[PBEsol] Ge2 Si1 Sn3 (P3m1, #156), neutral Ge vacancy (V_Ge) (next to 1 Ge and 3 Si), 24-atom supercell, referenced to the pure elements: ΔEf = 1.27 eV
[PBE+D3(BJ)] Hf1 S4 V1 (P2/c, #13), two-dimensional (2D) nanosheet, 2-layer: mean NN distance = 2.395 angstrom, distance between the outermost atomic planes = 8.621 angstrom, average interlayer distance d = 5.646 angstrom
[r2SCAN] zinc-blende ScN (F-43m), (110) surface, 6.8 Å film: electron affinity (EA) = 1.85 eV
[LDA] Al1 N4 Sc3 (Pm-3m, #221): isotropic shear modulus μ (Hill approximation) = 177.1 GPa, E_VRH = 422.4 GPa, energy relative to the composition-weighted average of ScN and AlN in their Fm-3m forms = 123.5 meV/atom, VRH Poisson's ratio = 0.192, longitudinal sound velocity vl (polycrystalline) = 10.30 km s⁻¹, shear sound speed (polycrystalline) = 6.356 km s⁻¹
[PBE] L1₁-ordered PtCu(10-10) slab, 4.7 Å thick film: work function φ = 5.26 eV
[SCAN] MoP (P63/mmc): electronic density of states near the Fermi level (within about 0.4 eV) = 0.396 states/eV per atom
[LDA] As2 Ga3 P1 (Imm2, #44): volume = 21.3 Å³/atom
[r2SCAN] As1 In1(001) slab (Pa-3, #205), 11.3 Å thick film: electron affinity (EA) = 4.40 eV [experimental value: As1 In1 (phase not stated): electron affinity 4.9 eV (vacuum-cleaved surface)]
[r²SCAN+rVV10] orthorhombic SnS (Pnma, #62), two-dimensional (2D) nanosheet, 2-layer: electron affinity (EA) = 3.30 eV [experimental value: SnS (Pnma): electron affinity 3.65 eV (single crystal, 300 K, XPS and IPES)]
[PBEsol] PdCoSi4 (P4/mmm): electronic density of states near the Fermi level (within about 0.4 eV) = 0.242 states/eV per atom
[PBE+D3] Mg2Cl3Br (P3m1), neutral Cl vacancy (site 2 of 3), 24-atom cell (remark: doubtful): net magnetic moment of the simulation cell (spin only) = 0.125 μ_B, highest spin magnetic moment among all atomic sites = 0.044 μ_B
[PBE] V (Im-3m), Mo substituting for V, 1 in 32: lattice constant a = 3.001 angstrom, average bond length at the dopant site (8 nearest neighbors) = 2.607 angstrom, per-atom volume change ΔV/V0 = 0.460 %
[PBEsol] La1 O8 Si2 Ta1 (I-4m2, #119): bulk elastic modulus = 194 GPa
[GFN1-xTB (tight binding)] SiGe3 (P-4m2): frequency of the highest optical mode at Γ in the computed cell = 317.9 cm⁻¹, mixing energy relative to Ge and Si in the Fd-3m structure = -35.04 meV/atom
[PBEsol] TiSi (Cmmm), (010) surface, 12.4 Å film: electronic density of states near the Fermi level (within about 0.2 eV) = 0.675 states/eV per atom
[PBE] Sc3PbC (P4/mmm), under -1.5% of biaxial strain in the (001) plane (on the ordered crystal's own axes): electronic density of states near the Fermi level (within about 0.4 eV) = 0.466 states/eV per atom